1. Hf2ZrSTe5 (space group Cm): DFT-LDA average DOS within approximately ±0.4 eV of the Fermi level 0.280 states/eV per atom
2. MoTaN₂ (space group P3̄m1): DFT-LDA average DOS within approximately ±0.4 eV of the Fermi level 0.372 states/eV per atom
3. BaSrRu2O6 (space group Amm2), neutral O interstitial, 30-atom cell: r2SCAN meta-GGA average DOS within approximately ±0.4 eV of the Fermi level 0.525 states/eV per atom
4. dinickel phosphide (Ni₂P) (space group P6̄2m), neutral P on the Ni site (P_Ni) (11-fold site), simulation box of 27 atoms: DFT (PBE) average DOS within approximately ±0.4 eV of the Fermi level 0.526 states/eV per atom
5. Al₄ZrHf₃N₈ (space group P3̄m1): DFT (PBEsol) average DOS within approximately ±0.4 eV of the Fermi level 0.225 states/eV per atom
6. hcp rhenium (space group P6₃/mmc), neutral interstitial Re (Reᵢ), simulation box of 36 atoms: SCAN (remark: doubtful: the cell's symmetry or starting geometry may have kept it from a lower structure) average DOS within approximately ±0.4 eV of the Fermi level 0.696 states/eV per atom
7. AlAg (space group P3m1): revTPSS average DOS within approximately ±0.4 eV of the Fermi level 0.327 states/eV per atom
8. VMoS₄ (space group P6̄m2), neutral S vacancy (Vac_S) (next to 3 Mo), simulation box of 24 atoms: PBE+D3(BJ) average DOS within approximately ±0.4 eV of the Fermi level 0.360 states/eV per atom, spin polarisation near the Fermi level -18.56 %, net magnetic moment of the simulation cell (spin only) 3.056 Bohr magnetons, largest atomic spin magnetic moment 0.626 Bohr magnetons